Calculations on rock-salt SrPo with PBEsol+SOC yield a calculated VBM–CBM gap of 0.75 eV. With optB88-vdW, we obtain for CaY₂As₂ (calcium yttrium arsenide) (P4/mbm, no. 127) (remark: doubtful: it includes the strain energy of another functional's geometry) a formation enthalpy of -1.28 eV per atom.